Simulation summary

- bare W(110) versus hydroxylated monoclinic ZrO$_2$(-111), with 4.5 bridging OH per nm², initial uptake of tetrakis(dimethylamido)hafnium after the inhibitor 3-hexyne (100 Pa; a full layer wherever it stays), under 10 Pa of precursor: transition-state theory on r²SCAN+rVV10 (no better than guessing on published processes) (remark: this method missed its lab check on sticking probabilities; first steps on ideal surfaces, not a film's selectivity; this approach missed its lab check on selectivity; uptake on W(110) is rough; uptake on ZrO2 is rough) log10 of the uptake rate on W(110) over that on ZrO2 (150 °C) -22.1, log10 of the uptake rate on W(110) over that on ZrO2 (250 °C) -19.9, log10 of the uptake rate on W(110) over that on ZrO2 (350 °C) -18.4
- gaseous GeMe3I, name: iodotrimethylgermane: ωB97X-D3(BJ) Hirshfeld charge on the Ge atom 0.38 e, Hirshfeld charge on each methyl ligand -0.07 e, Hirshfeld charge on the I atom -0.18 e
- bare TiN(100), reaction [C5HF6O2]* + Ru(EtCp)2 → EtCp* + [C5HF6O2]Ru(EtCp)* (Ru(EtCp)2 = bis(ethylcyclopentadienyl)ruthenium) at a full inhibitor layer of hexafluoroacetylacetone (enol) (bound by Hhfac → C5HO2F6* + ½ H2; 2.8 per nm²), 1.78 nm² cell: rev-vdW-DF2//r²SCAN+rVV10 (remark: not checked against measurements; from a constrained structure, not a true saddle; its electronic state is in doubt) transition-state energy (relative to the separated reactants) 8.41 eV, activation barrier (from the adsorbed state) 8.93 eV
- monoclinic HfO2 (P21/c), Sn on Hf's site next to a vacancy of O, charge +1, spin 1/2, on the O site with 3 Hf at a mean 2.08 Å, about C1 symmetry, nucleus: Sn with 6 O at 2.07 to 2.33 Å, part of the defect and with the most spin: r²SCAN on HSE06 geometries (remark: this charge is never the stable one; the isotropic part lacks core polarization) isotropic ¹¹⁹Sn hyperfine coupling a -12010 MHz, axial ¹¹⁹Sn hyperfine coupling b (A∥ = a + 2b) -172 MHz
- aqueous Si-Ge scission with HF$_2$⁻ as the etching species (SiH(GeH$_3$)(OH)-GeH$_3$ cluster for SiGe), explicit solvation by 3 further H2O, 1 mol dm⁻³ etchant, by an associative mechanism: PBE0-D3(BJ)/SMD//B3LYP-D4 (remark: this method missed its lab check; in ωB97M-V/SMD it lies below a neighboring minimum, so is no barrier from that side) Gibbs energy of the fourth transition state relative to the separated reactants (H transfer, 25 °C) 37.9 kJ/mol
- gaseous Ru(CNMe)⁺, quartet, cation of: (methyl isocyanide)ruthenium: ωB97M-V//ωB97X-D3(BJ) (remark: the doublet is spin-contaminated, so the true gap may differ much) electronic energy of the doublet relative to the quartet 0.41 eV
- gas-phase dissociation Hf(OMe)3(SMe) → Hf(OMe)2(SMe) + OCH3: PBE0-D3(BJ)//ωB97X-D3(BJ) (remark: not checked against measurements) bond dissociation energy at 0 K 4.98 eV
- the reaction BF* + H* → HF* + B* on Rh(211): harmonic transition-state theory on r²SCAN+rVV10//rev-vdW-DF2 (remark: the same calculation in rev-vdW-DF2 missed its lab check on barriers; the slab's lower magnetic state isn't used) log10 of the forward rate constant in s⁻¹ (200 °C, per site at unit coverages) -8.7, log10 of the forward rate constant in s⁻¹ (300 °C, per site at unit coverages) -4.9, log10 of the forward rate constant in s⁻¹ (400 °C, per site at unit coverages) -2.2, log10 of the backward rate constant in s⁻¹ (300 °C, per site at unit coverages) 7.5
- hydrogen-passivated silicon (001) 2×1 surface having SB steps without rebonded edge atoms, reaction H* + H* → H2(g) (recombinative desorption) at two neighbouring atoms of a step's edge (Si-H and Si-H), 4.73 nm² surface cell: transition-state theory on RPBE//r²SCAN+rVV10 (remark: r2SCAN+rVV10 missed its lab check on barriers; a spin crossing wasn't calculated) log10 of the rate constant of crossing the barrier in s⁻¹ (400 °C) -2.8, log10 of the rate constant of crossing the barrier in s⁻¹ (600 °C) 1.1, log10 of the rate constant of crossing the barrier in s⁻¹ (800 °C) 3.5, log10 of the rate constant of crossing the barrier in s⁻¹ (1000 °C) 5.2
- bare Ru(0001) surface relative to amorphous SiO$_2$ with 4.1 OH nm⁻², initial uptake of RuO4 after the inhibitor N,N-dimethylaniline (100 Pa; a layer with a one-molecule gap in each cell wherever it stays), under 10 Pa of precursor: transition-state theory on r²SCAN+rVV10 (no better than guessing on published processes) (remark: this method missed its lab check on sticking probabilities; first steps on ideal surfaces, not a film's selectivity; one patch of a glass that a learned potential made; the limits are for a further step that takes 1 s or no time; the slab has a lower form; this approach missed its lab check on selectivity; uptake on Ru(0001) may be too high) lower limit of log10 of the uptake rate on Ru(0001) over that on SiO2 (150 °C) 11.3, lower limit of log10 of the uptake rate on Ru(0001) over that on SiO2 (250 °C) 10.0, lower limit of log10 of the uptake rate on Ru(0001) over that on SiO2 (350 °C) 9.1, upper limit of log10 of the uptake rate on Ru(0001) over that on SiO2 (150 °C) 23.4, upper limit of log10 of the uptake rate on Ru(0001) over that on SiO2 (250 °C) 22.0, upper limit of log10 of the uptake rate on Ru(0001) over that on SiO2 (350 °C) 21.1
- the gas-phase ion-pair formation e⁻ + CuCp(C2Me2) → CuCp⁻ + MeC≡CMe⁺ + e⁻, C2Me2: 2-butyne: r²SCAN-D4//ωB97X-D3(BJ) (remark: not checked against measurements; a structure keeps a stray imaginary mode) thermochemical threshold energy at 0 K 10.06 eV
- one added water molecule (whole or as two hydroxyls) in amorphous In-Zn oxide (In:Zn = 1:2), Fermi level at the conduction band minimum, against water vapour: HISS (remark: a learned potential made the glass; not checked against measurements, and a related check on crystals missed; without dispersion) standard deviation over sites beside voids of the formation energy (charge 0, as two hydroxyls) 0.40 eV, standard deviation over sites beside voids of the formation energy (charge 0, as a whole molecule) 0.32 eV
- Ru(0001), with a quarter layer of O in hcp hollows (2×2), C atom (bonded to H, C and N, and to Ru of the surface; one of 2 alike) of intact adsorbed 1,3-dimethylimidazol-2-ylidene, coverage 0.99 per nm²: r²SCAN ΔSCF on r²SCAN+rVV10 geometries (remark: not checked against measurements; a bond of the surface opens) core-level C 1s binding-energy shift (relative to C bonded to H, C and N in gaseous IMe, after adding the adsorbate-free surface's work function) -0.21 eV, initial-state part of the C 1s shift (relative to C bonded to H, C and N in gaseous IMe, after adding the adsorbate-free surface's work function) 2.65 eV, final-state (screening) part of the C 1s shift (relative to C bonded to H, C and N in gaseous IMe, after adding the adsorbate-free surface's work function) -2.86 eV
- (10-10)-oriented β-phase Si$_3$N$_4$, starting from a bare surface, with 1.5 adsorbed Cl per square nanometer, reaction Cl(g) → Cl(surface), 1.32 nm² surface cell: rev-vdW-DF2//r²SCAN+rVV10 (remark: not checked against measurements; a rebuilt layer, which a real surface needn't reach) mean reaction energy (from zero up to this coverage) -4.54 eV
- gaseous BMe2(OiPr), name: isopropoxydimethylborane: ωB97X-D3(BJ) zero-point energy 4.837 eV
- tmm adsorbed on N-terminated ε-TaN(10-11), tmm: trimethylenemethane: rev-vdW-DF2 shortest bond from adsorbate C to surface Ta 2.34 Å, longest C-C bond length within the adsorbate 1.46 Å